- La2YRh4Ga3 (P-4m2): DFT-r2SCAN (remark: elastically unstable) ρ 8.13 g/cm^3
- NbBa3P4 (No. 62): r²SCAN+rVV10 ρ 4.53 g/cm^3
- PbTaSe2 (P-6m2): DFT-r2SCAN ρ 9.68 g/cm^3
- UCuCsS3 (No. 63): r²SCAN+rVV10 ρ 5.63 g/cm^3
- Ba2Pd6As3 (P-62m): DFT-r2SCAN ρ 8.28 g/cm^3
- AgSr3 (No. 63): DFT-r2SCAN ρ 3.56 g/cm^3
- AgPt4La2P3 (No. 115): DFT-r2SCAN ρ 11.2 g/cm^3
- Bi4Sn4Ba3 (No. 71): r²SCAN+rVV10 ρ 7.17 g/cm^3
- Zn2RuLa6 (No. 38): DFT-r2SCAN ρ 6.75 g/cm^3
- SrMg3Zn (P21/m): DFT-r2SCAN (remark: elastically unstable) ρ 2.90 g/cm^3
- AlPS4 (No. 16): r²SCAN+rVV10 ρ 2.04 g/cm^3
- Bi4Mn6O19 (I23): r²SCAN+U ρ 7.53 g/cm^3